Calculated properties

SrOBr in C2/m, at 3 GPa
functional: LDA
remark: without LO-TO splitting
ω_max(Γ): 851 cm^-1

trigonal CuScSe2 in P3m1, No. 156
functional: HSE
calculated E_gap: 1.7 eV

rhombohedral MgCdZnO3 in R3m, No. 160
functional: r²SCAN
lowest optical-branch frequency at the BZ center (negative for an imaginary mode): 54.54 cm^-1

monoclinic LaSc2F3At6 in Cm, No. 8, at the lattice parameters of LaY2F3At6
functional: HSE06+D3(BJ)
calculated Eg (direct): 2.418 eV

trigonal Ga5Al3Sb8 in P3m1, No. 156
functional: LDA
remark: doubtful: the gap is so narrow that the bands may be inverted
hole conductivity effective mass (directional harmonic mean): 0.085 m_e

SiGe in P63mc, +0.5% biaxial strain in the (10-10) plane
functional: revTPSS
calculated Eg (direct): 0.677 eV

orthorhombic Ba2Mn2FeCoP4 in C222, No. 21, at a pressure of 3 GPa
functional: r²SCAN+SOC
mean atomic volume: 17 A^3/atom

TiNbRu2 in Cmcm
functional: HSE
remark: doubtful: the average over energy may be far from the value at the Fermi level itself, and can even change the other way
average DOS within approximately ±0.2 eV of the Fermi level: 0.562 states/eV per atom